BaIrGe in P4/nmm, Si_Ge defect, 1 out of 16; GGA-PBEsol; density of electronic states g(E) within roughly 0.4 eV on either side of the Fermi level 0.604 states/eV per atom